According to GLLB-SC, MoWS<sub>3</sub>Se (No. 156) (+3% (0001) biaxial strain) has a calculated minimum direct band gap of 1.444 eV.
At the DFT (LDA) level, AlSb (No. 216) (-4.5% (001) biaxial strain) shows a calculated minimum direct band gap of 1.655 eV. Experiment gives unstrained AlSb (F-43m) a smallest direct gap of 2.22 eV (300 K, optical).
According to GW (G₀W₀@PBE), ZnMg<sub>2</sub>O<sub>3</sub> (No. 139) (+1.6% [100] uniaxial strain) has a calculated minimum direct band gap of 5.210 eV.
At the optB88-vdW level, Mg<sub>6</sub>SSe<sub>5</sub> (No. 146) shows a calculated minimum direct band gap of 2.767 eV.